First-principles data

With r²SCAN, we obtain for LaYPd4 (space group No. 63) an average interband dielectric loss factor ε″ over the 800–2500 nm band of 31.
Calculations on Er4Co3Ga16 (space group No. 123) with r²SCAN yield an average interband dielectric loss factor ε″ over the 800–2500 nm band of 36.